First-principles data

Crystal & Space group & System & Theory & Result \\
\hline
Al$_6$Cu$_2$CoPt & P3m1 & - & mBEEF & average DOS within approximately ±0.2 eV of the Fermi level 0.227 states/eV per atom \\
SnTaZrS$_6$ & Cm & - & optB88-vdW & average DOS within approximately ±0.2 eV of the Fermi level 0.271 states/eV per atom \\
AlAg$_2$Ca$_3$ & P4/mmm & - & rMS-RPBEl & average DOS within approximately ±0.2 eV of the Fermi level 0.640 states/eV per atom \\
Al$_2$V$_5$C$_3$ & R$\bar{3}$m & sheared by +3% between the [1$\bar{1}$00] and [11$\bar{2}$0] axes & HSE06 & average DOS within approximately ±0.2 eV of the Fermi level 0.373 states/eV per atom; strain energy 4.997 meV atom⁻¹; shear stress τ 4.546 GPa \\
Ni$_7$Mo & P$\bar{6}$m2 & +0.5% (0001) biaxial strain & LDA & average DOS within approximately ±0.2 eV of the Fermi level 1.100 states/eV per atom; strain energy 0.810 meV atom⁻¹; mean in-plane stress σ$_∥$ (positive = tensile) 2.373 GPa \\
Pt$_2$YB$_2$ & Fddd & - & HISS+SOC & average DOS within approximately ±0.2 eV of the Fermi level 0.308 states/eV per atom \\
Ti4B2SnPb & P2/m & on the lattice of Ti4C2SnPb & MS0 & average DOS within approximately ±0.2 eV of the Fermi level 0.304 states/eV per atom \\
FeRhCu & P4/nmm & - & PBEsol & average DOS within approximately ±0.2 eV of the Fermi level 1.092 states/eV per atom; near-E$_F$ spin polarization -8.27 %; largest on-site spin moment 2.408 μ_B; magnetocrystalline anisotropy energy (MAE, easy axis positive) 0.028 meV atom⁻¹; K$_{MCA}$ (> 0 for an easy axis) 0.370 MJ/m³; M$_{orb}$ for the most magnetic atomic species 0.063 μ_B \\